DFT results

ωB97M-V//ωB97X-D3(BJ) run on gas-phase dissociation FeCp(NH2)⁻ → Fe(NH2)⁻ + Cp (remark: not checked against measurements) finished: dissociation energy D_0 = 3.25 eV
HSE06 on r2SCAN geometries run on amorphous InGaO_x (In/Ga = 2/1), O atom (bonded to 1 In and 2 Ga at 1.83 to 2.16 Å), pristine structure from quench run 2 (remark: such values missed their lab check; a learned potential made the glass) finished: ¹⁷O quadrupole coupling C_Q (eQV_zz/h) = 3.44 MHz
HSE06 (partly with r2SCAN force constants) + T-matrix and Boltzmann transport run on 4H-SiC, point defect Ti_{C}, polytype 4H, h site, charge q = +2, relaxed off-site into a configuration resembling Ti_i–V_C, free-carrier scattering omitted, defect density 1e20/cm³ (remark: the same calculation in r2SCAN missed its lab check on dopants that give free carriers; the defect's scattering is probably a little low; from a small supercell, whose images affect the defect strongly) finished: κ_lat perpendicular to c at room temperature = 170 W m⁻¹ K⁻¹, c-axis lattice thermal conductivity κ_L at room temperature = 156 W m⁻¹ K⁻¹
CCSD(T)//ωB97X-D3(BJ) run on gas-phase dissociative electron attachment e⁻ + Al(NEtMe2) → Al⁻ + NEtMe2 (remark: not checked against measurements) finished: reaction threshold energy from thermochemistry at 0 K = 0.23 eV